Simulation summary

Within r²SCAN, orthorhombic Y2Mn4SnSi3 [Amm2] is found to have a formation energy of -0.50 eV/atom.
trigonal MgCd2Zn3Te6 [P3m1] was studied in HSE, where its lowest ω_opt(Γ) (< 0 if imaginary) equals 21.67 cm-1.
Within PET-OMAD-S (machine-learned potential), tetragonal ZnGa2Te4 [P-42m] is found to have a mean atomic volume of 29.5 Å³/atom.
Within GGA-PBEsol, hexagonal Ba3SrGa4Si4 [P-6m2] (under uniaxial strain of -2.25% in the [0001] direction) (remark: without LO-TO splitting) is found to have a highest Γ-point phonon frequency of 351 cm-1.
Within HSE, rhombohedral Ge9Si [R3m] is found to have a mean atomic volume of 22.6 Å³/atom.
rhombohedral NaO3At [R3c] was studied in r²SCAN, where its mean atomic volume equals 15.0 Å³/atom.
Within GGA-PBEsol, rhombohedral Al2PSb [R3m] (at p = 3 GPa) is found to have a mean atomic volume of 23.6 Å³/atom.
Within optB88-vdW, monoclinic CuSn [P21/m] (remark: doubtful: it includes the strain energy of another functional's geometry) is found to have a formation energy of 0.06 eV/atom.